Calculated properties

Within RPBE ΔSCF on r2SCAN+rVV10 geometries, a surface Pd atom (bonded to 9 Pd, and to Ti of the adsorbate; level with the adsorbate-free surface's top heavy atom; one of 3 alike) beside the adsorbed product of the step TiCl4 → TiCl3* + Cl* on bare Pd(111) surface (surface concentration Γ = 0.95 nm⁻²) (remark: its lab check passed, but had no case like this; the product may have lower forms) is found to have an EB(Pd 3d5/2) (EF = 0, calibrated to one experimental line) of 335.39 eV and a ΔBE(Pd 3d5/2) vs. the substrate peak of 0.30 eV.